Calculated properties

Within r²SCAN+D3(BJ)+SOC, AgKCsSb (P2$_1$/m) (-3.6% isotropic strain within the (001) plane) is found to have a V/N of 36 A^3/atom.